First-principles data

According to PBE, LaTiSc2O6 [I-42m] has a D_calc of 4.991 g/cc, a mean nearest-neighbor separation of 2.119 Å, a cell parameter a of 5.565 Å, a c of 8.008 Å and an average Ti-site bond length (4 nearest neighbors) of 2.112 Å.

At the PBEsol level, MnZn2O3 [Cm] shows a D_calc of 5.353 g/cc, a mean nearest-neighbor separation of 1.977 Å, a cell parameter a of 5.641 Å, a b-axis lattice constant of 9.750 Å, a c of 3.201 Å and a β (conventional cell) of 124.6 deg.

According to PBE, InGaNSb [R3m] has a D_calc of 5.913 g/cc, a mean nearest-neighbor separation of 2.212 Å, a cell parameter a of 3.946 Å, a c of 20.01 Å and an average N-site bond length (4 nearest neighbors) of 2.248 Å.

At the PBEsol level, Heusler MnNi2Sn (uniaxial strain ε = +1% along [110]) shows a D_calc of 9.105 g/cc, a mean nearest-neighbor separation of 2.579 Å, a shortest bond length from Mn to its first coordination sphere of 2.578 Å, a distance from manganese to the furthest atom in its first coordination sphere of 2.589 Å and a strain averaged over the two transverse directions of -0.406 %.